amorphous Si15.2Al13.7Ta9.1O39.1N23; DFT-r2SCAN (remark: a learned potential made the glass); calculated electronic band gap taking tail states into account: 2.77 eV